First-principles data

GW (G₀W₀@PBE) gives ordered Ga<sub>0.5</sub>Al<sub>0.5</sub>Sb [P3m1] a calculated band gap of 0.7 eV.

DFT (PBE) predicts that Ti2WNbRu4 [Pmmm] has a bulk modulus of 240 GPa.